First-principles data

| Crystal | Case | Functional | Remark | Result |
|---|---|---|---|---|
| sapphire (Al2O3) | complex of substitutional Ge on the Al site and substitutional Si on the Al site, charge -1, spin 1/2, about C3 symmetry, nucleus: Al with 6 O at 1.84 to 2.01 Å, 4.47 Å from the atom with the most spin, mean of 3 alike | r²SCAN on HSE06 geometries | this charge is never the stable one | quadrupole coupling constant C_Q(²⁷Al) 2.38 MHz; atomic spin population (Voronoi partitioning) 0.002 electrons |
| wurtzite AlN | complex of substitutional O on the N site and substitutional Ti on the Al site, charge -1, spin 3/2, about C1 symmetry, nucleus: Al with 1 O at 1.80 Å and 3 N at 1.86 to 1.88 Å, 3.21 Å from the atom with the most spin | DFT-HSE06 | - | quadrupole coupling constant C_Q(²⁷Al) 6.88 MHz; quadrupolar asymmetry parameter η_Q 0.59; atomic spin population (Voronoi partitioning) 0.012 electrons; site-projected net spin of s character (PAW sphere) 0.003 electrons; atomic p spin population ρ_p (PAW sphere) 0.003 electrons; d-orbital spin population in the atom's PAW sphere 0.002 electrons |